Within PBEsol, the point defect Co(Ni) in rhombohedral GaLaNi₂ (R-3m, No. 166) (1 out of 16) is found to have a substitution energy of 0.4 eV.
Within r²SCAN, the point defect Au(Cu) (4-fold site) in orthorhombic Ba₂Cu₃MgSb₄ (C222, No. 21) (1 out of 9) is found to have a substitution energy of -0.5 eV.
Within HSE06, the point defect Ga(Zn) in monoclinic Al₂Cu₂Zn (P2/c, No. 13) (1 out of 6) (remark: doubtful: it includes the strain energy of another functional's geometry) is found to have a substitution energy of -0.1 eV.
Within PBEsol, the point defect Pd(Ni) in triclinic Ca₃Ga₃Ni (P-1, No. 2) (1 out of 4) is found to have a substitution energy of -0.9 eV.
The point defect S(Cl) in monoclinic Cl₂H₈N₄Zn (C2/m, No. 12) (1 out of 6) was studied in SevenNet-l3i5 (machine-learned potential), where its substitution energy equals 2.2 eV.
The point defect S(Te) (3-fold site) in rhombohedral Bi₂GeTe₄ (R-3m, No. 166) (1 out of 16) was studied in vdW-DF3-opt1, where its substitution energy equals -0.2 eV.
The point defect Rh(Al) in hexagonal AlB₂ (P6/mmm, No. 191) (1 out of 18) was studied in SevenNet-0 (machine-learned potential), where its substitution energy equals -0.3 eV.
The point defect Pb(Y) in ThSi2-type Si₂Y (1 out of 10) was studied in HSE06, where its substitution energy equals 3.9 eV.
Within r²SCAN+SOC, Zr substituting for Nb (14-fold site) in Ta2Nb2W7Mo (P3m1) (1 in 6) (remark: doubtful: it includes the strain energy of another functional's geometry) is found to have a substitution energy of 0.7 eV.
Within PET-OMAD-S (machine-learned potential), the point defect As(Te) (site 1 of 2) in trigonal Hf₄Se₈SnTe₂ (P3m1, No. 156) (1 out of 6) (remark: doubtful: it includes the strain energy of another functional's geometry) is found to have a substitution energy of 0.9 eV.
Vanadium incorporated on the Hf sublattice in tetragonal Ge₄HfNi₂Ti (P4mm, No. 99) (1 out of 4) was studied in r²SCAN, where its substitution energy equals 1.5 eV.
Within SevenNet-0 (machine-learned potential), Pd substituting for Cu in Ni2CuZn5 (I4/mmm) (1 in 4) is found to have a substitution energy of -0.8 eV.
The point defect Sn(Ag) in chalcopyrite AgAlS₂ (1 out of 8) was studied in LDA (remark: doubtful: it includes the strain energy of another functional's geometry), where its substitution energy equals 2.3 eV.
Within r²SCAN, the point defect Ti(Ta) (site 3 of 3) in rhombohedral C₃HfTa₃ (R3m, No. 160) (1 out of 12) is found to have a substitution energy of -0.1 eV.
The point defect Cu(Be) in orthorhombic BeFr₂Se₂ (Ibam, No. 72) (1 out of 6) was studied in SCAN+rVV10 (remark: doubtful: it includes the strain energy of another functional's geometry), where its substitution energy equals 1.7 eV.
Vanadium incorporated on the Mo sublattice (site 1 of 4) in tetragonal Mo₃Ta (P4/mmm, No. 123) (1 out of 24) was studied in HSE06, where its substitution energy equals 0.4 eV.